fluorinated monoclinic HfO2(-111), with 18.3 F per nm², ligand transfer F* + TiCl4 → Cl* + TiFCl3, which hands Cl to a top Hf atom (originally bonded to 5 F and 3 O; already with 1 Cl in place of as many F), 1.31 nm² cell / r²SCAN+rVV10 (remark: the ligand ends on another atom; the starting surface has a lower form; the surface is metastable, as it has a lower form) / Cl-Hf distance in the product between the atoms that were meant to bond 4.20 Å